First-principles data

AuCu3Al2 (space group I41/amd); r2SCAN meta-GGA; density of states within about 0.4 eV of the Fermi level 0.217 states/eV per atom
VMo3Ge5Si3 (space group Pm, no. 6), substitutional antimony on the germanium site (site 1 of 5), 1-in-10 replacement; r²SCAN+SOC; density of states within about 0.4 eV of the Fermi level 0.199 states/eV per atom
BaSrTl4O4 (space group P2/m); DFT-LDA (remark: doubtful: it includes the strain energy of another functional's geometry); energy of mixing from SrTl2O2 and BaTl2O2 in the R-3m structure 7.358 meV/atom
ZnSiPAs (space group I212121); DFT (PBEsol); computed widest gap near the Fermi level 1.012 eV; computed gap between filled and empty levels 1.012 eV
NiCu2Zn3 (space group P4/mmm, no. 123), (110) slab, 5.6 Å thick film; r2SCAN meta-GGA; mean distance to the nearest neighbour 2.487 Å; distance between the film's outermost nuclei 3.911 Å; shortest distance between two atoms 2.396 Å
ScPd5Ag2 (space group I4/mmm), (100) surface, 6.0 Å film; HSE06 hybrid DFT (remark: doubtful: it includes the strain energy of another functional's geometry); surface energy 1.4 J/m²
Hf2VGe2 (space group P4/mbm, no. 127); PBEsol+DMFT; computed band gap 0.0 eV
Y3NiGa3Si2 (space group P-62m), (10-10) surface, 5.9 Å film; r2SCAN meta-GGA; computed band gap 0.0 eV
Y2Sc5InN8 (space group P4/mmm, no. 123), neutral vacant nitrogen site (next to 1 In, 4 Sc and 1 Y), 32-atom supercell, referenced to the pure elements; DFT (PBEsol); defect formation energy 2.7 eV
SrPtZn (space group P63/mmc, no. 194); vdW-DF2; density of states within about 0.2 eV of the Fermi level 0.366 states/eV per atom
AgCu2GaS4 (space group Pmn21, no. 31); HSE06 hybrid DFT; density of states within about 0.4 eV of the Fermi level 0.520 states/eV per atom
CdZn2O3 (space group Pm, no. 6); r2SCAN meta-GGA; lattice constant a 5.787 Å; lattice constant b 3.315 Å; lattice constant c 8.215 Å; β of the conventional cell 90.33 °
NpSi (space group Cmcm, no. 63); PBEsol+SOC (remark: doubtful: it includes the strain energy of another functional's geometry); energy of formation -0.3 eV per atom
Ir2Si (space group Fm-3m, no. 225), (311) slab, 11.8 Å thick film; r²SCAN+SOC; computed band gap 0.0 eV
VMo2TaS8 (space group P-6m2); DFT-LDA; density of states within about 0.4 eV of the Fermi level 0.348 states/eV per atom; spin polarisation near the Fermi level -7.45 %; largest spin moment on one atom 0.617 μB
V2Pt (space group Fmmm, no. 69), (001) slab, 5.9 Å thick film; optB88-vdW (remark: doubtful: it includes the strain energy of another functional's geometry); surface energy 3.5 J/m²